Calculated properties

* Al-doped MgZnO2 (Pmc2₁), 12.5% Al_Zn, 2.6×10²¹ cm⁻³, ordered alloy, periodic array of neutral dopants, at the undoped r2SCAN lattice, no spin-orbit coupling: r²SCAN (remark: not checked against measurements) change in energy with doping of the lowest level arising from valence band edge splitting -0.511 eV, spectral weight of the lowest sublevel of the split valence band edge 10 %, valence band edge shift due to doping (second split component from the bottom) -0.060 eV, spectral weight in the next-to-lowest level arising from valence band edge splitting 73 %
* Hf-doped 2H-MoSe2 (P63/mmc) with 4.17% of Mo sites substituted (6.7×10²⁰ cm⁻³), bulk layered crystal, periodic array of neutral dopants, at the undoped r2SCAN+rVV10 lattice, no spin-orbit coupling: r2SCAN on r2SCAN+rVV10 geometries (remark: not checked against measurements) change in energy with doping of the lowest level arising from valence band edge splitting -0.546 eV, spectral weight of the lowest sublevel of the split valence band edge 11 %, valence band edge shift due to doping (second split component from the bottom) 0.104 eV, spectral weight in the next-to-lowest level arising from valence band edge splitting 87 %